Relaxed structures from a DFT study of an O vacancy near the interface of amorphous La2O3 on amorphous HfO2

They can include metastable forms and reference structures, such as a clean host or a free molecule. Learned potentials proposed many of the starting structures, and made any amorphous part.

A reaction's end (HHf40La36O133, charge +1), relaxed in r2SCAN:
210
Lattice="11 0 0 0 11 0 0 0 24.8596" pbc="T T T"
La 1.972 9.161 0.081
La 1.226 4.693 0.312
O 4.423 6.159 0.287
Hf 9.665 7.108 0.342
O 8.271 2.161 0.369
O 0.591 7.341 0.85
La 7.603 10.549 0.916
O 0.717 10.817 0.89
La 4.354 1.949 1.099
O 0.304 3.029 1.514
La 7.565 4.356 1.463
O 8.885 8.52 1.451
O 5.909 8.569 1.575
O 9.482 5.642 1.741
O 2.893 8.536 2.053
O 5.986 0.601 2.252
O 3.673 3.81 2.358
La 4.02 6.025 2.83
La 0.737 0.793 2.977
O 6.353 5.719 3.039
O 3.228 0.833 3.172
La 4.545 9.789 3.21
La 0.766 7.969 3.291
O 9.47 0.149 3.41
La 7.692 7.703 3.401
O 8.133 3.471 3.537
La 10.568 4.276 3.658
O 1.541 5.883 3.777
La 7.529 1.229 4.015
La 3.425 2.801 4.531
O 9.731 7.842 4.479
O 6.623 9.453 4.494
O 1.088 10.008 4.484
O 0.916 2.585 4.567
O 4.245 4.961 5.031
O 3.898 8.189 4.979
O 5.738 2.274 5.26
La 6.568 4.521 5.282
La 9.865 10.078 5.669
O 7.312 6.687 5.78
O 9.954 4.351 5.873
O 8.5 0.933 6.192
La 2.668 10.562 6.205
La 2.614 6.424 6.307
La 5.715 8.323 6.499
La 9.595 6.554 6.594
O 0.666 7.621 6.573
O 2.738 1.987 6.757
La 0.364 2.648 6.888
O 5.087 10.549 7.113
O 0.571 10.901 7.178
La 6.63 1.261 7.456
O 9.072 8.821 7.64
O 1.518 4.539 7.761
O 3.066 8.819 7.809
O 6.392 3.6 7.885
O 4.226 5.835 7.902
La 3.823 3.479 8.282
La 0.721 8.904 8.503
O 9.334 6.197 8.986
O 5.917 8.149 9.041
La 4.411 10.058 9.377
O 0.113 2.327 9.485
La 7.596 4.721 9.503
O 7.222 0.274 9.638
O 4.37 1.428 9.57
La 8.172 8.306 9.632
H 10.253 2.835 9.716
La 0.679 5.15 9.994
La 4.138 6.685 9.961
O 1.798 7.151 10.012
O 2.067 10.365 10.055
La 9.442 0.492 10.377
O 2.79 3.993 10.392
O 10.242 9.322 10.442
La 2.043 1.427 10.829
O 5.928 4.09 11.123
La 6.104 1.737 11.309
O 7.75 6.103 11.578
O 3.969 8.604 11.569
La 1.365 8.821 11.789
O 8.341 1.238 12.227
O 0.045 1.168 12.279
O 4.475 5.901 12.324
O 10.834 6.996 12.315
O 7.8 9.619 12.325
O 3.835 1.632 12.384
O 0.942 4.573 12.442
La 3.204 3.932 12.789
Hf 6.433 5.19 12.812
La 9.75 3.116 12.967
La 8.734 7.707 13.069
O 2.081 10.709 13.23
Hf 4.268 7.7 13.327
O 7.278 3.369 13.369
O 6.048 0.781 13.643
O 2.258 7.432 13.565
O 6.27 7.237 13.663
Hf 8.063 10.984 13.729
Hf 0.751 6.126 13.834
Hf 3.906 0.377 14.036
Hf 0.474 0.484 14.231
O 9.932 9.844 14.178
O 4.422 9.43 14.424
O 5.247 4.404 14.46
O 9.594 1.441 14.607
O 1.28 2.277 14.62
O 10.588 4.529 14.731
O 7.917 5.84 14.768
O 2.396 5.004 14.883
Hf 6.314 2.513 14.953
O 10.33 7.217 15.006
O 4.194 2.036 15.067
O 7.653 9.013 15.406
O 4.478 7.048 15.469
O 7.481 0.82 15.725
Hf 6.589 7.135 15.732
O 2.683 10.874 15.882
Hf 1.137 3.698 15.995
O 8.083 3.372 16.082
Hf 4.146 4.885 16.12
Hf 9.361 5.393 16.137
Hf 9.714 8.877 16.09
O 10.992 0.016 16.266
O 5.096 0.012 16.446
Hf 3.957 9.077 16.402
Hf 9.298 1.423 16.745
O 5.463 3.043 16.868
O 2.921 3.427 16.884
O 0.384 5.652 16.879
O 8.64 7.175 16.999
Hf 6.818 10.275 17.04
Hf 3.776 1.533 17.175
O 10.685 2.905 17.175
O 5.949 5.582 17.193
O 2.231 8.358 17.17
O 5.769 8.454 17.204
O 8.821 10.401 17.437
O 3.343 6.031 17.621
Hf 1.46 10.321 17.575
O 10.857 8.884 17.755
Hf 7.106 3.677 17.891
O 1.868 1.367 18.047
O 8.77 4.88 18.066
O 7.87 1.814 18.221
Hf 1.419 6.595 18.288
O 3.501 10.293 18.255
O 1.423 4.493 18.994
Hf 4.833 6.248 18.959
O 6.254 10.313 18.984
O 10.099 1.037 19.05
O 4.632 1.679 19.131
Hf 0.584 2.615 19.167
Hf 8.889 6.496 19.221
O 8.478 8.479 19.219
Hf 9.848 9.992 19.326
O 6.843 6.495 19.639
O 0.922 10.312 19.576
O 10.861 6.926 19.655
O 4.463 4.544 19.818
O 7.047 3.433 19.891
Hf 4.473 10.777 19.944
O 2.719 6.629 20.076
O 4.78 7.942 20.068
Hf 6.687 8.61 20.149
O 9.951 3.264 20.318
Hf 8.435 1.844 20.355
O 1.727 2.59 20.837
Hf 5.263 2.832 20.789
Hf 2.434 4.667 20.815
O 8.498 10.743 20.784
O 10.344 9.086 21.241
O 3.153 9.637 21.153
O 9.064 5.839 21.285
O 5.746 9.943 21.404
O 0.647 5.185 21.502
Hf 1.224 9.926 21.482
O 4.126 1.046 21.649
O 6.709 1.661 21.635
Hf 3.617 7.634 21.84
O 7.572 7.93 21.799
Hf 10.828 7.003 21.941
O 3.731 3.494 22.015
Hf 10.111 4.018 22.279
O 6.118 4.224 22.309
O 9.088 2.176 22.419
O 1.543 8.101 22.433
Hf 7.355 5.928 22.5
Hf 8.574 9.551 22.54
O 2.989 5.833 22.582
O 1.085 0.422 22.692
O 5.383 6.676 22.678
Hf 2.482 2.001 22.808
Hf 5.002 10.702 23.123
O 0.649 3.111 23.362
O 8.394 4.38 23.427
O 9.714 8.071 23.374
Hf 7.256 2.551 23.493
Hf 4.509 4.761 23.609
O 4.116 8.81 23.643
O 10.61 5.726 23.661
O 6.706 9.426 23.832
O 9.083 10.722 23.973
O 3.363 0.566 24.123
O 6.056 0.975 24.201
O 3.075 3.378 24.36
O 7.426 6.617 24.448
La 10.477 1.426 24.577
Hf 5.691 7.74 24.647
O 5.844 3.617 24.772

A reaction's end (HHf40La36O133, charge +1), relaxed in r2SCAN:
210
Lattice="11 0 0 0 11 0 0 0 24.8596" pbc="T T T"
La 1.962 9.151 0.083
O 4.412 6.168 0.277
Hf 9.656 7.107 0.348
O 8.268 2.157 0.372
La 1.214 4.67 0.357
O 0.58 7.344 0.863
La 7.582 10.571 0.906
O 0.701 10.804 0.895
La 4.332 1.964 1.092
O 8.864 8.532 1.434
O 0.271 3.017 1.537
La 7.585 4.343 1.477
O 5.882 8.583 1.567
O 9.479 5.648 1.762
O 2.87 8.518 2.061
O 5.961 0.628 2.249
O 3.561 3.83 2.333
La 3.982 6.021 2.807
La 0.702 0.819 2.969
O 6.309 5.705 3.006
O 3.194 0.845 3.16
La 4.512 9.803 3.206
La 0.74 7.983 3.292
La 7.618 7.723 3.36
O 9.44 0.188 3.457
O 8.12 3.491 3.594
La 10.545 4.27 3.752
O 1.478 5.891 3.814
La 7.472 1.236 4.032
O 9.668 7.901 4.441
La 3.381 2.8 4.528
O 6.548 9.453 4.466
O 1.022 10.035 4.479
O 0.897 2.578 4.604
O 4.201 4.967 5.01
O 3.805 8.245 4.999
O 5.695 2.291 5.274
La 6.513 4.543 5.286
O 7.249 6.732 5.707
La 9.832 10.125 5.666
O 10.003 4.42 6.002
O 8.395 0.884 6.214
La 2.616 10.513 6.19
La 2.533 6.412 6.302
La 9.5 6.708 6.493
O 0.609 7.688 6.53
La 5.614 8.29 6.522
O 2.768 1.94 6.761
La 0.456 2.607 6.993
O 5.044 10.533 7.095
O 0.494 10.939 7.2
La 6.545 1.278 7.472
O 1.686 4.519 7.713
O 6.363 3.67 7.839
O 4.268 5.942 7.837
O 9.09 8.723 7.759
O 2.978 8.841 7.81
H 9.803 4.718 7.908
La 3.868 3.522 8.231
La 0.621 8.911 8.534
O 9.661 5.33 8.669
O 5.792 8.242 9.065
La 4.287 10.08 9.351
O 4.492 1.45 9.516
O 0.363 2.433 9.505
La 7.487 4.714 9.532
O 7.318 0.143 9.582
La 7.91 8.929 9.771
La 4.062 6.704 9.943
La 0.773 4.971 10.013
O 1.738 7.146 9.987
O 2.002 10.403 10.051
La 9.734 0.848 10.25
O 2.92 4.054 10.382
O 10.193 9.527 10.452
La 2.117 1.495 10.805
O 5.901 4.08 11.159
La 6.194 1.714 11.297
O 3.936 8.619 11.566
O 7.918 5.903 11.663
La 1.347 8.844 11.787
O 8.433 1.162 12.171
O 0.12 1.288 12.272
O 4.501 5.915 12.322
O 10.865 6.997 12.318
O 3.908 1.636 12.376
O 7.681 9.534 12.352
O 1.01 4.566 12.457
La 3.277 3.928 12.807
Hf 6.456 5.156 12.837
La 9.718 3.154 12.991
La 8.761 7.653 13.061
O 2.098 10.717 13.226
Hf 4.289 7.705 13.313
O 7.287 3.31 13.369
O 6.087 0.759 13.631
O 6.304 7.201 13.649
O 2.283 7.451 13.57
Hf 8.091 10.944 13.677
Hf 0.798 6.125 13.832
Hf 3.933 0.367 14.011
O 9.936 9.848 14.13
Hf 0.495 0.524 14.207
O 4.466 9.43 14.421
O 5.277 4.383 14.47
O 9.636 1.475 14.596
O 1.35 2.265 14.662
O 10.627 4.528 14.733
O 7.948 5.817 14.787
O 2.436 5.007 14.891
Hf 6.341 2.461 14.962
O 10.361 7.219 14.998
O 4.227 2.012 15.061
O 7.69 8.98 15.414
O 4.513 7.047 15.459
O 7.532 0.784 15.698
Hf 6.619 7.124 15.728
O 2.73 10.863 15.887
Hf 1.177 3.7 16.011
O 8.115 3.343 16.082
Hf 4.179 4.884 16.127
Hf 9.752 8.885 16.07
Hf 9.403 5.392 16.152
O 0.016 10.983 16.23
Hf 3.99 9.079 16.399
O 5.142 0.012 16.461
Hf 9.321 1.421 16.733
O 5.494 3.022 16.867
O 2.964 3.425 16.891
O 0.418 5.657 16.877
O 8.692 7.167 17.012
Hf 6.855 10.256 17.042
Hf 3.8 1.52 17.169
O 10.707 2.907 17.171
O 5.976 5.573 17.197
O 2.261 8.356 17.165
O 5.799 8.443 17.205
O 8.856 10.396 17.433
O 3.368 6.034 17.62
Hf 1.484 10.316 17.563
O 10.886 8.876 17.748
Hf 7.133 3.663 17.884
O 1.882 1.363 18.034
O 8.794 4.87 18.069
O 7.891 1.8 18.215
Hf 1.442 6.611 18.287
O 3.523 10.291 18.255
O 10.123 1.032 19.046
O 1.438 4.489 18.988
Hf 4.857 6.245 18.959
O 6.277 10.307 18.986
O 4.646 1.675 19.132
Hf 0.598 2.611 19.165
Hf 8.91 6.498 19.214
O 8.494 8.48 19.22
Hf 9.871 9.987 19.32
O 6.863 6.494 19.643
O 0.944 10.302 19.569
O 10.878 6.925 19.656
O 4.477 4.545 19.821
O 7.06 3.423 19.885
Hf 4.493 10.775 19.942
O 2.729 6.633 20.07
O 4.797 7.94 20.066
Hf 6.703 8.608 20.152
O 9.966 3.256 20.321
Hf 8.45 1.84 20.356
O 1.738 2.588 20.836
Hf 5.273 2.829 20.786
Hf 2.446 4.668 20.809
O 8.52 10.743 20.783
O 10.358 9.084 21.241
O 3.169 9.638 21.151
O 9.078 5.838 21.29
O 5.76 9.942 21.406
O 0.659 5.181 21.505
Hf 1.238 9.924 21.478
O 4.135 1.045 21.648
O 6.72 1.661 21.635
Hf 3.63 7.635 21.836
O 7.586 7.93 21.806
Hf 10.841 7 21.949
O 3.74 3.492 22.012
Hf 10.121 4.02 22.284
O 6.127 4.221 22.313
O 9.091 2.179 22.423
O 1.556 8.101 22.432
Hf 7.366 5.927 22.502
Hf 8.591 9.549 22.538
O 3.005 5.835 22.567
O 1.088 0.421 22.686
O 5.395 6.678 22.677
Hf 2.484 2.004 22.803
Hf 5.002 10.702 23.121
O 0.651 3.107 23.372
O 8.402 4.381 23.436
O 9.733 8.078 23.381
Hf 7.256 2.558 23.493
Hf 4.51 4.764 23.608
O 4.116 8.811 23.641
O 10.617 5.726 23.668
O 6.703 9.43 23.832
O 9.072 10.728 23.973
O 3.361 0.571 24.123
O 6.05 0.984 24.198
O 3.071 3.384 24.353
O 7.431 6.619 24.45
La 10.475 1.417 24.566
Hf 5.691 7.742 24.639
O 5.845 3.626 24.784

A reaction's end (HHf40La36O133, charge +1), relaxed in r2SCAN:
210
Lattice="11 0 0 0 11 0 0 0 24.8596" pbc="T T T"
La 1.978 9.163 0.095
La 1.223 4.7 0.296
O 4.426 6.156 0.297
Hf 9.675 7.116 0.347
O 8.28 2.165 0.365
O 0.595 7.351 0.867
La 7.605 10.547 0.905
O 0.717 10.82 0.891
La 4.373 1.939 1.101
O 0.327 3.025 1.508
La 7.588 4.349 1.46
O 8.877 8.521 1.456
O 5.913 8.562 1.587
O 9.498 5.636 1.732
O 2.896 8.55 2.074
O 6.011 0.589 2.271
O 3.75 3.787 2.386
La 4.042 5.999 2.843
La 0.761 0.781 2.988
O 6.386 5.715 3.072
O 3.249 0.823 3.164
La 4.565 9.778 3.236
La 0.801 7.959 3.33
O 9.498 0.129 3.448
La 7.718 7.7 3.409
O 8.156 3.454 3.535
La 10.611 4.266 3.665
O 1.592 5.87 3.778
La 7.569 1.217 4.02
La 3.451 2.771 4.547
O 9.742 7.816 4.49
O 6.621 9.389 4.536
O 1.105 10.009 4.514
O 0.967 2.572 4.565
O 3.874 8.207 5.021
O 4.278 4.945 5.055
O 5.767 2.244 5.293
La 6.608 4.5 5.263
La 9.876 10.055 5.703
O 10.016 4.348 5.858
O 7.334 6.62 5.9
O 8.489 0.896 6.216
La 2.631 6.397 6.331
La 2.66 10.479 6.251
O 0.702 7.646 6.546
La 5.695 8.233 6.548
La 9.633 6.529 6.634
O 2.797 1.922 6.775
La 0.436 2.632 6.921
O 5.099 10.455 7.163
O 0.565 10.89 7.216
La 6.584 1.229 7.435
O 1.645 4.552 7.673
O 9.147 8.786 7.713
O 6.45 3.556 7.938
O 4.363 5.813 7.929
O 3.089 8.706 7.883
La 3.891 3.486 8.258
La 0.672 8.865 8.545
O 9.502 5.829 8.94
O 5.945 8.039 9.14
O 0.288 2.465 9.433
La 7.404 5.053 9.412
La 4.371 9.989 9.413
O 4.494 1.39 9.545
O 7.416 0.207 9.556
La 8.036 8.905 9.717
La 0.583 4.988 9.902
La 3.949 6.641 9.989
O 1.677 7.114 10.011
O 2.088 10.378 10.021
La 9.712 0.873 10.231
O 2.85 4.025 10.365
O 10.254 9.598 10.434
H 8.605 3.228 10.462
La 2.114 1.499 10.705
O 5.857 4.157 11.085
La 6.169 1.832 11.274
O 3.907 8.601 11.567
O 7.826 5.987 11.675
La 1.317 8.88 11.796
O 8.396 1.212 12.152
O 0.104 1.338 12.237
O 3.858 1.661 12.346
O 4.406 5.907 12.346
O 10.801 7.095 12.343
O 7.666 9.573 12.323
O 0.893 4.625 12.416
La 3.146 3.925 12.796
Hf 6.377 5.181 12.804
La 9.675 3.205 12.948
La 8.684 7.683 13.082
O 2.058 10.738 13.226
O 7.226 3.345 13.317
Hf 4.234 7.712 13.332
O 6.049 0.802 13.588
O 2.225 7.488 13.581
Hf 8.057 10.986 13.645
O 6.238 7.211 13.655
Hf 0.731 6.168 13.817
Hf 3.899 0.391 13.986
O 9.89 9.894 14.13
Hf 0.456 0.575 14.182
O 4.428 9.453 14.411
O 5.232 4.392 14.462
O 9.608 1.534 14.565
O 1.33 2.311 14.624
O 10.579 4.554 14.723
O 7.904 5.845 14.797
Hf 6.3 2.492 14.941
O 2.385 5.037 14.875
O 10.315 7.241 15.01
O 4.197 2.021 15.05
O 7.652 8.986 15.413
O 4.461 7.067 15.468
O 7.503 0.797 15.667
Hf 6.57 7.135 15.735
O 2.708 10.887 15.887
Hf 1.133 3.73 15.997
O 8.068 3.36 16.058
Hf 4.136 4.902 16.114
Hf 9.366 5.423 16.146
Hf 9.716 8.917 16.063
O 10.99 0.032 16.212
Hf 3.956 9.107 16.399
O 5.12 0.035 16.461
Hf 9.291 1.443 16.706
O 5.458 3.035 16.855
O 2.923 3.439 16.868
O 0.388 5.672 16.877
O 8.665 7.19 17.024
Hf 6.83 10.272 17.03
Hf 3.775 1.537 17.163
O 10.68 2.919 17.162
O 5.939 5.586 17.186
O 2.235 8.377 17.171
O 5.763 8.462 17.204
O 8.828 10.424 17.424
O 3.34 6.043 17.622
Hf 1.455 10.344 17.555
O 10.856 8.917 17.732
Hf 7.101 3.674 17.872
O 1.86 1.381 18.034
O 8.761 4.883 18.056
O 7.876 1.817 18.197
Hf 1.423 6.615 18.288
O 3.498 10.312 18.254
O 1.423 4.505 18.987
Hf 4.831 6.258 18.959
O 6.257 10.319 18.979
O 10.107 1.047 19.055
O 4.627 1.69 19.129
Hf 0.582 2.626 19.161
Hf 8.887 6.513 19.202
O 8.48 8.497 19.221
Hf 9.855 10.003 19.32
O 6.844 6.51 19.624
O 10.86 6.946 19.648
O 0.931 10.311 19.566
O 4.462 4.556 19.82
O 7.043 3.431 19.873
Hf 4.478 10.789 19.939
O 2.717 6.639 20.076
O 4.782 7.946 20.078
Hf 6.688 8.621 20.147
Hf 8.439 1.852 20.345
O 9.949 3.279 20.308
O 1.728 2.602 20.83
Hf 5.264 2.84 20.785
Hf 2.434 4.675 20.812
O 8.501 10.754 20.779
O 10.346 9.1 21.241
O 3.163 9.648 21.158
O 9.065 5.849 21.283
O 5.753 9.956 21.402
O 0.647 5.198 21.496
Hf 1.231 9.936 21.476
O 4.13 1.056 21.649
O 6.713 1.672 21.629
Hf 3.618 7.639 21.845
O 7.571 7.937 21.798
Hf 10.826 7.015 21.936
O 3.733 3.503 22.015
Hf 10.112 4.028 22.27
O 6.126 4.23 22.305
O 9.092 2.184 22.409
O 1.544 8.111 22.431
Hf 7.361 5.937 22.505
Hf 8.579 9.559 22.532
O 2.99 5.838 22.586
O 1.089 0.434 22.684
O 5.385 6.677 22.686
Hf 2.489 2.008 22.807
Hf 5.002 10.703 23.121
O 0.653 3.122 23.355
O 8.401 4.384 23.428
O 9.714 8.078 23.375
Hf 7.262 2.556 23.486
Hf 4.516 4.764 23.61
O 4.117 8.811 23.648
O 10.614 5.737 23.659
O 6.704 9.426 23.835
O 9.085 10.731 23.965
O 3.366 0.569 24.121
O 6.061 0.977 24.198
O 3.083 3.38 24.367
O 7.429 6.62 24.453
La 10.488 1.43 24.573
Hf 5.693 7.74 24.654
O 5.857 3.621 24.769

A reaction's end (HHf40La36O133, charge +1), relaxed in r2SCAN:
210
Lattice="11 0 0 0 11 0 0 0 24.8596" pbc="T T T"
La 1.984 9.136 0.102
O 4.421 6.16 0.28
Hf 9.668 7.087 0.343
O 8.28 2.157 0.368
La 1.223 4.652 0.372
O 0.593 7.329 0.849
La 7.614 10.528 0.936
O 0.709 10.784 0.896
La 4.341 1.941 1.098
O 0.289 2.983 1.526
La 7.581 4.344 1.457
O 8.895 8.484 1.481
O 5.908 8.568 1.58
O 9.513 5.606 1.732
O 2.882 8.495 2.076
O 5.967 0.579 2.244
O 3.566 3.812 2.325
La 3.978 6.013 2.821
La 0.682 0.766 2.985
O 6.319 5.696 3.021
O 3.187 0.809 3.146
La 4.527 9.774 3.227
La 0.692 7.953 3.278
O 9.412 0.093 3.385
La 7.66 7.678 3.422
O 8.119 3.455 3.538
La 10.536 4.266 3.72
O 1.498 5.885 3.787
La 7.498 1.211 4.009
La 3.361 2.77 4.513
O 9.685 7.786 4.519
O 6.577 9.399 4.511
O 1.02 9.976 4.498
O 0.865 2.549 4.586
O 4.189 4.925 5.012
O 3.834 8.187 5
O 5.677 2.22 5.216
La 6.515 4.485 5.247
La 9.802 10.037 5.69
O 7.26 6.635 5.818
O 9.928 4.357 5.922
O 8.431 0.889 6.189
La 2.602 10.51 6.216
La 2.535 6.415 6.281
La 5.635 8.243 6.536
O 0.583 7.587 6.62
La 9.514 6.538 6.688
O 2.714 1.934 6.751
La 0.349 2.604 6.952
O 5.037 10.498 7.108
O 0.484 10.896 7.2
La 6.557 1.226 7.44
O 6.311 3.612 7.713
O 1.569 4.535 7.684
O 9.041 8.795 7.692
O 2.98 8.799 7.822
O 4.231 5.877 7.857
La 3.801 3.503 8.192
La 0.619 8.881 8.544
O 9.402 5.923 9.123
O 5.811 8.163 9.076
La 7.427 4.745 9.309
La 4.33 10.042 9.362
O 4.484 1.453 9.513
O 0.34 2.419 9.483
O 7.299 0.106 9.585
La 7.971 8.825 9.716
La 0.61 4.998 9.893
La 3.98 6.659 9.949
O 1.689 7.143 10.023
O 2.034 10.392 10.044
La 9.69 0.845 10.212
O 2.896 4.099 10.356
O 10.191 9.546 10.443
La 2.112 1.497 10.749
O 5.996 4.181 11.123
H 8.781 5.975 11.079
La 6.193 1.761 11.249
O 7.946 6.116 11.577
O 3.926 8.616 11.55
La 1.328 8.873 11.777
O 8.432 1.253 12.145
O 0.13 1.259 12.267
O 4.494 5.913 12.335
O 3.894 1.675 12.361
O 0.937 4.609 12.421
O 10.779 7.053 12.35
O 7.682 9.632 12.38
La 3.202 3.959 12.756
Hf 6.44 5.183 12.854
La 9.805 3.16 12.965
La 8.754 7.827 13.175
O 2.113 10.725 13.24
Hf 4.276 7.728 13.298
O 7.326 3.391 13.371
O 2.267 7.46 13.538
O 6.098 0.84 13.611
O 6.308 7.219 13.61
Hf 8.104 0.058 13.669
Hf 0.759 6.162 13.815
Hf 3.945 0.41 13.995
O 9.927 9.889 14.149
Hf 0.514 0.534 14.213
O 5.284 4.416 14.426
O 4.466 9.458 14.401
O 9.643 1.498 14.596
O 1.326 2.307 14.631
O 10.616 4.566 14.733
O 7.949 5.869 14.785
O 2.424 5.029 14.87
Hf 6.353 2.518 14.95
O 10.379 7.268 15.035
O 4.232 2.046 15.058
O 4.51 7.067 15.435
O 7.694 8.982 15.439
O 7.528 0.817 15.696
Hf 6.598 7.143 15.733
O 2.727 10.901 15.886
Hf 1.166 3.732 16.002
O 8.108 3.376 16.084
Hf 4.166 4.902 16.104
Hf 9.765 8.926 16.114
Hf 9.396 5.421 16.158
O 0.017 10.989 16.238
Hf 3.981 9.114 16.384
O 5.14 0.035 16.45
Hf 9.319 1.444 16.742
O 5.489 3.065 16.851
O 2.954 3.446 16.874
O 0.415 5.666 16.883
O 8.709 7.186 17.038
Hf 6.851 10.277 17.035
Hf 3.803 1.546 17.163
O 10.71 2.92 17.165
O 5.972 5.601 17.172
O 2.262 8.381 17.159
O 5.781 8.467 17.196
O 8.85 10.417 17.444
O 3.368 6.045 17.597
Hf 1.491 10.342 17.582
O 10.898 8.901 17.781
Hf 7.128 3.688 17.891
O 1.89 1.385 18.035
O 8.795 4.882 18.071
O 7.884 1.823 18.211
Hf 1.445 6.62 18.29
O 3.528 10.31 18.253
O 10.12 1.053 19.03
O 1.446 4.502 18.983
Hf 4.849 6.262 18.951
O 6.282 10.317 18.98
O 4.658 1.691 19.124
Hf 0.603 2.628 19.165
Hf 8.915 6.512 19.217
O 8.507 8.498 19.232
Hf 9.874 10.011 19.343
O 6.861 6.51 19.612
O 0.95 10.342 19.587
O 10.887 6.931 19.657
O 4.489 4.555 19.807
O 7.07 3.442 19.889
Hf 4.501 10.79 19.944
O 2.743 6.638 20.054
O 4.801 7.947 20.072
Hf 6.708 8.615 20.148
O 9.974 3.268 20.322
Hf 8.455 1.857 20.36
O 1.744 2.599 20.832
Hf 5.283 2.842 20.787
Hf 2.455 4.676 20.807
O 8.531 10.761 20.794
O 10.368 9.093 21.249
O 3.18 9.647 21.153
O 9.082 5.844 21.289
O 5.773 9.953 21.404
O 0.668 5.185 21.5
Hf 1.249 9.93 21.489
O 4.147 1.053 21.645
O 6.728 1.669 21.628
Hf 3.644 7.642 21.844
O 7.587 7.929 21.797
O 3.747 3.5 22.006
Hf 10.849 7.002 21.951
Hf 10.133 4.022 22.291
O 6.134 4.228 22.311
O 9.101 2.18 22.42
O 1.566 8.101 22.434
Hf 7.374 5.928 22.508
Hf 8.588 9.549 22.545
O 3.017 5.839 22.557
O 1.097 0.43 22.69
O 5.405 6.68 22.683
Hf 2.494 2.009 22.803
Hf 5.014 10.701 23.124
O 0.66 3.106 23.373
O 8.409 4.38 23.437
O 9.723 8.066 23.379
Hf 7.267 2.548 23.497
Hf 4.517 4.762 23.61
O 4.128 8.809 23.645
O 10.63 5.721 23.661
O 6.717 9.418 23.837
O 9.084 10.712 23.985
O 3.373 0.572 24.118
O 6.068 0.973 24.197
O 3.082 3.378 24.35
O 7.439 6.613 24.458
La 10.488 1.409 24.573
Hf 5.701 7.736 24.653
O 5.849 3.614 24.775
